DFT results

- bixbyite In2O3 (Ia-3), Mo on In's site next to Si on In's site, charge +2, spin 1, on the In site with 6 O at a mean 2.19 Å and the In site with 6 O at a mean 2.19 Å, about C1 symmetry, nucleus: In with 6 O at 2.11 to 2.35 Å, 3.42 Å from the atom with the most spin: PBEsol on HSE06 geometries quadrupolar coupling constant C$_{Q}$ of ¹¹⁵In 214 MHz, spin-up minus spin-down electron count in the atom's Voronoi cell 0.012 electrons
- pristine GaN(10$\bar{1}$0), C atom (bonded to 3 H and C; one of 3 alike) of intact adsorbed AlEt3, coverage 1.01 per nm²: r2SCAN ΔSCF on r2SCAN+rVV10 geometries (remark: not checked against measurements; at best metastable, as a reacted form is lower) E$_{B}$(C 1s) − E$_{B}$(C 1s of C bonded to 3 H and C in gaseous AlEt3) -0.44 eV, ground-state (initial-state) contribution to the C 1s CLS relative to C bonded to 3 H and C in gas-phase AlEt3 1.24 eV, ΔE$_{FS}$(C 1s) relative to C bonded to 3 H and C in gaseous Al(C2H5)3 -1.68 eV
- rhombohedral LaAlO$_{3}$ (R$\bar{3}$c), As$_\text{La}$ center: r2SCAN with HSE06 band edges zero-phonon line (ZPL) for hole capture at q = -1 3.97 eV, lattice relaxation energy for hole capture by the -1 charge state 1.54 eV, average phonon energy for hole capture in charge state -1 44 meV, lower-bound Huang-Rhys factor for capture of a hole by the defect with charge -1 34.8, classical barrier ΔE$_{b}$ for non-radiative hole capture in the -1 charge state 0.96 eV, 300 K emission peak width (FWHM) for capture of a VBM hole by the -1 charge state 0.74 eV
- OsSi (Pm$\bar{3}$m): RPBE on rescaled r2SCAN geometries DOS_bulk(E$_{F}$) 0.145 states/(eV atom)
- 4H-SiC (P63mc), interstitial C next to interstitial O, net spin 1 μB at charge +1 and 0 μB at charge 0: DFT-HSE06 (remark: from an extrapolated curve; such barriers missed their lab check, and real ones can be far lower) classical hole-capture energy barrier from the crossing of the configuration-coordinate curves, initial charge 0 0.63 eV
- interstitial oxygen in amorphous indium zinc oxide (In:Zn = 5:1), at a site where it rests at charge 0 as a peroxide ion, with O bonded to In at 2.31 Å, In at 2.36 Å, In at 2.42 Å, and O bonded to Zn at 2.06 Å, In at 2.20 Å, In at 2.39 Å, Fermi level at the conduction band minimum, against ½O2: DFT-r2SCAN (remark: a learned potential made the glass; not checked against measurements, and a related check on crystals missed; a single hole may be bound too weakly; one site in one model; a lower form of another sort isn't counted) energy required to form the defect in charge state -1 0.46 eV
- diamond cubic Si, Pt$_\text{Si}$-Sn$_\text{Si}$ associate, charge -1, spin 1/2, about C1 symmetry, nucleus: Si with 4 Si at 2.31 to 2.36 Å, 3.88 Å from the atom with the most spin: DFT-HSE06 (remark: sensitive to the k-mesh; the isotropic part lacks core polarization) ²⁹Si isotropic hf coupling (A$_{xx}$ + A$_{yy}$ + A$_{zz}$)/3 -27.1 MHz, anisotropic HF interaction constant b for ²⁹Si (defined by A∥ = a + 2b) -2.71 MHz
- S vacancy plus N close to the interface between amorphous Al$_{2}$O$_{3}$ and a MoS$_{2}$ monolayer, 1.5 Å into the monolayer MoS2 from interface 1: HISS (remark: one site in one model; not checked against measurements) nitrogen binding energy (positive when bound, relative to the free atom) for a charge-conserving reaction at q = +1 5.45 eV, nitrogen binding energy (positive when bound, relative to the free atom) for a charge-conserving reaction at q = 0 5.44 eV, E$_{b}$ relative to an isolated N atom (positive if bound), E$_{F}$ at the valence-band maximum of monolayer MoS$_{2}$ 5.45 eV, E$_{b}$ (>0 bound, free N atom reference) at midgap E$_{F}$ in ML MoS$_{2}$ 5.66 eV, energy to remove the bound N as a free atom, with E$_{F}$ at the CBM of monolayer MoS$_{2}$ 5.55 eV
- a-HfO$_{2}$/a-InGaZn$_{4}$O$_{7}$ stack, O atom (bonded to 3 Hf at 2.02 to 2.38 Å and 1 Zn at 2.04 Å; 1.4 Å from the defect's centre; 3.5 Å into the amorphous HfO2 from the interface) at an O vacancy (charge +2; 3.1 Å into the amorphous HfO2 from the interface) in a stack: PBEsol ΔSCF on HSE06 geometries (remark: atoms' shifts narrowly missed their lab check; one small model of the interface; includes a wider rearrangement of the stack) O 1s core-electron binding energy shift (ΔCEBE), zeroed at the interior average of the amorphous HfO$_{2}$ film without the defect 0.85 eV, initial-state (IS) core-level shift ΔE$_{IS}$ of O 1s, with the mean binding energy inside the defect-free amorphous HfO$_{2}$ taken as zero 0.89 eV, O 1s CLS, screening part (ref. mean line inside defect-free a-HfO$_{2}$) -0.04 eV
- hydroxylated monoclinic HfO2(-111), with 2.3 terminal OH and 2.3 bridging OH per nm², reaction O-GaEt2* + H2O → O-GaEt(OH)* + C2H6 (co-reactant's ligand exchange; following O-H* + GaEt3 → O-GaEt2* + C2H6; the grafted Ga is bonded to one O and one OH of the surface), 1.31 nm² cell: RPBE//r2SCAN+rVV10 (remark: r2SCAN+rVV10 missed its lab check on barriers; a higher saddle may lie on the way; the barrier may be largely the molecule's release from another site; the saddle covers only a later part of the step) activation energy from the adsorbed state 0.94 eV, transition state energy with respect to the isolated reactants 0.29 eV
- c-BAs, Mo$_\text{i}$ center, neutral, 1e20 defects/cm³: r2SCAN + T-matrix and Boltzmann transport (remark: this method missed its lab check) phonon thermal conductivity at 300 K with mean free paths limited to 20 nm by boundary scattering 13.5 W m-1 K-1, phonon thermal conductivity at 300 K with mean free paths limited to 100 nm by boundary scattering 25.9 W m-1 K-1, phonon thermal conductivity at 300 K with mean free paths limited to 1000 nm by boundary scattering 40.8 W m-1 K-1
- InAs (F$\bar{4}$3m), under a constant hydrostatic pressure of 8 GPa, in tension along [100], other stresses relaxed, stress and strain counted from the hydrostatic state: RPBE (remark: not checked against measurements; in r2SCAN an instability sets in before the peak) ideal tensile strength (first maximum of the true stress) 14.0 GPa, critical engineering strain ε$_{c}$ at peak tensile stress 27.5 %
- low-density non-crystalline InGaZnO$_{4}$ (mass density 5.24 g/cm³), O atom (bonded to 1 Ga and 2 Zn; 3.65 Å from the defect) at an O vacancy (charge +2; the missing O was bonded to 1 In, 1 Ga and 1 Zn; nearest metals Ga at 2.4 Å, In at 2.5 Å, Zn at 2.6 Å, Ga at 2.8 Å and Zn at 3.3 Å): DFT-r2SCAN (remark: such values missed their lab check; a learned potential made the glass) C_Q(¹⁷O) 3.26 MHz, electric-field-gradient (EFG) asymmetry η 0.29
- the reaction OH* → H* + O* on Al/Rh-terminated RhAl(110) precovered with 8.9 O per nm², 1.01 nm² cell: RPBE//rev-vdW-DF2 (remark: not checked against measurements; the surface itself rearranges; the layer rearranges into a higher form than its reference, and a lower one may exist; may include a further rebuilding of the surface) ΔE$_{rxn}$ (species adsorbed separately) 0.75 eV
- the reaction SiCl* → Cl* + Si* on Si-terminated tetragonal WSi2(112) precovered with 12.1 O per nm², 1.24 nm² cell: rev-vdW-DF2 (remark: this method missed its lab check on clean surfaces' barriers; the surface itself rearranges; the layer rearranges into a higher form than its reference, and a lower one may exist; an adsorbed state may be short-lived; the barrier may be far too high, as the path may not begin at the reactant's lowest pose; the saddle has no imaginary mode on a rigid slab; may include a further rebuilding of the surface) reaction barrier measured from the adsorbed reactant 0.51 eV
- wurtzite ZnO (P6$_{3}$mc), Ag$_\text{Zn}$-Va$_\text{Zn}$ associate, charge 0, spin 1/2, about Cs symmetry, nucleus: O with 4 Zn at 1.98 Å, 2.98 Å from the atom with the most spin: r2SCAN on HSE06 geometries (remark: in a test radical the isotropic part was over 25% off the all-electron value) isotropic hyperfine parameter a for ¹⁷O -5.00 MHz, anisotropic ¹⁷O hyperfine coupling constant b (A∥ = a + 2b) -7.86 MHz
- TaN (P$\bar{6}$m2), La$_\text{Ta}$ center: DFT-r2SCAN (remark: not checked against measurements; a structure wasn't relaxed in its final electronic state; may not be converged with the cell's size) dissolution energy of La with elemental bulk La and Ta as reference states 4.92 eV
- the reaction Hf(NH3)Cl* → Hf(NH3)* + Cl* on Hf/N-terminated HfN(100): harmonic transition-state theory on rev-vdW-DF2 (remark: this method missed its lab check on barriers) 200 °C forward rate constant, log10(k/s⁻¹) 5.1, 300 °C forward rate constant, log10(k/s⁻¹) 6.3, 400 °C forward rate constant, log10(k/s⁻¹) 7.2
- reaction [Pt(NH$_{2}$OH)(H$_{2}$O)$_{3}$]²⁺ + NH$_{2}$OH ⇌ [Pt(NH$_{2}$OH)$_{2}$(H$_{2}$O)$_{2}$]²⁺ + H$_{2}$O in aqueous solution, ligand, in any protonation state: hydroxylamine: PBE0-D3(BJ)/SMD//B3LYP-D4 with no outer waters (remark: the same calculation in ωB97M-V/SMD missed its lab check; the method's mean absolute error on like measurements is 10.0 log units) log10 of the stability constant at 25 °C 13.4
- amorphous In-Ga mixed oxide with a molar In-to-Ga ratio of 1:5, O atom (of a hydroxyl; neighbours Ga at 1.91 Å (which has 4 O), Ga at 1.95 Å (5 O); H at 0.992 Å; 0.99 Å from the defect) at interstitial H (charge +1; as a hydroxyl; nearest metals Ga at 2.3 Å, Ga at 2.5 Å, Ga at 2.6 Å, Ga at 2.7 Å and Ga at 2.9 Å): LAK with a full core hole on r2SCAN geometries (remark: such values missed their lab check; a learned potential made the glass) O K-edge XANES onset shift (same atom, with defect minus without) 1.72 eV, shift in the center of gravity of the O K-edge absorption relative to the same atom without the defect 0.77 eV
- C on Si's site with added H near the interface of nitrided SiO2 on 4H-SiC(11-20), 6.8 Å into the 4H-SiC from interface 1: DFT-HSE06 (remark: one site in one model; the passivant doesn't stay bonded at the defect; this method missed its lab check) (+1/0) charge transition level above the VBM of 4H-SiC 1.49 eV, (0/-1) charge transition level above the VBM of 4H-SiC 2.63 eV
- C (Fd$\bar{3}$m), Be$_\text{C}$-H$_\text{i}$ associate, charge 0, spin 1/2, about Cs symmetry, nucleus: C with 3 C at 1.50 to 1.52 Å and 1 Be at 1.58 Å, 2.74 Å from the atom with the most spin, mean of 2 alike: PBEsol on HSE06 geometries (remark: probably depends on the cell's size) isotropic HFCC for ¹³C 3.33 MHz, b(¹³C) (where A∥ = a + 2b) 5.38 MHz, spin-up minus spin-down electron count in the atom's Voronoi cell 0.039 electrons
- reaction NiCl$_{2}$* + Al* → AlCl* + NiCl* on Al-terminated NiAl(100): rev-vdW-DF2 (remark: this method missed its lab check; the saddle is only one stage's, and another may be higher; DFT didn't follow the whole path) transition-state energy relative to the separately adsorbed reactants 0.68 eV
- ferroelectric Pca2_1 ZrO$_{2}$(001) film sandwiched between Ti-terminated TiN(111) electrodes under short-circuit conditions, 8 cation planes thick, rock-salt TiN strained to fit the film, abrupt single-domain model, polarization counted from cubic fluorite, with 1/2 N added for each outermost cation at its top interface: LDA on r2SCAN+rVV10 geometries (remark: not checked against measurements; a band edge is near the Fermi level in r2SCAN+rVV10, so carriers may spill into the film; electrons in the film probably pin an interface's barrier; such voltages were far off in lab checks, mostly with the wrong sign) internal bias voltage at zero displacement field (top minus bottom electron barrier height) 0.11 V
- Si-O scission by HF(aq) + H$_{3}$O⁺(aq) in Si(OH)$_{3}$-OTi(OH)$_{3}$ (Ti silicate cluster), 3 further explicit waters, etchant at 1 mol/L, its parts already together, associative path: ωB97M-V/SMD//B3LYP-D4 (remark: this method missed its lab check; the change with temperature is unreliable; the metal has fewer neighbors than in many solids, so may react far more easily than its film; the metal may hold too few waters; forms with a further bridge, which can be much lower, were left out) Gibbs energy of activation at 80 °C taken as the largest increase from the reactants or any preceding minimum 30.7 kJ mol⁻¹, log10 of the pseudo-first-order Eyring rate constant per bond in s⁻¹ at 80 °C and 1 mol/L preassociated etchant 8.3
- H interstitial near the SiO$_{2}$–Si(111) interface, 9.0 Å into the Si from interface 2, bonded to 2 Si at charge +1, bonded to 1 Si at charge -1: HISS (remark: one site in one model; a metastable level in HSE06; the same calculation in HSE06 missed its lab check) +1/0 trap level above the silicon valence band edge 1.20 eV, 0/-1 trap level above the silicon valence band edge 0.97 eV
- F-covered amorphous SiO$_{2}$ (4.1 F atoms/nm²), etch step (*O)2SiF2 + Cl2(g) → (*O)SiClF2 + *OCl (Cl2 breaking the Si-O back bond), at a site where one Si atom starts bonded to F at 1.56, F at 1.58, O at 1.60, O at 1.61 Å, 1.45 nm² cell: r2SCAN+rVV10 (remark: one patch of a glass that a learned potential made; one site of one small amorphous model; the surface is metastable, as it has a lower form) ZPVE correction to the activation barrier from the adsorbed state -0.03 eV, zero-point correction to the apparent activation barrier, measured from the separated reactants -0.01 eV, zero-point energy correction to the pre-reaction adsorption energy 0.02 eV, zero-point energy correction to the reaction energy, from separated reactants to product 0.00 eV
- amorphous In-Ga mixed oxide with a molar In-to-Ga ratio of 1:1, Ga atom (bonded to 4 O at 1.85 to 1.89 Å) (the lower in coupling of 2 such), defect-free, quenched sample 5: DFT-r2SCAN (remark: such values missed their lab check; a learned potential made the glass) NQCC C_Q for Ga-71 -9.8 MHz, electric-field-gradient (EFG) asymmetry η 0.27
- reaction CF* → C* + F* on Ru(0001) precovered with 3.9 CN per nm², 1.02 nm² cell: RPBE//rev-vdW-DF2 reaction barrier measured from the adsorbed reactant 1.34 eV, reverse barrier height, E$_{b}$,rev, from products at infinite separation on the surface 1.01 eV, transition-state energy relative to that on the clean surface, both referenced to the gas phase 0.58 eV
- zinc blende AlN with Zn on 4.17% of the cation sites and Sn on 4.17% of the cation sites, stress-free, one quasi-random Al44Zn2Sn2N48 cell: DFT-PBEsol (remark: not checked against measurements) E − E$_{wz}$ 46.7 meV per formula unit
- the aqueous reaction H2O2 + ZrF3(NH2) → NH3 + ZrF3(OOH), undissociated molecules at 1 mol/L in pure water, no explicit solvent: r2SCAN-D4/SMD//B3LYP-D4 (remark: checked against only a few measurements) Gibbs free energy change for the reaction at 25 °C -82.0 kJ mol⁻¹
- the gas-phase dissociation Se(NMe2)(OH)⁺ → Se(OH) + NMe2⁺ (rearranged): ωB97M-V//ωB97X-D3(BJ) (remark: not checked against measurements) dissociation energy (T = 0 K) 0.21 eV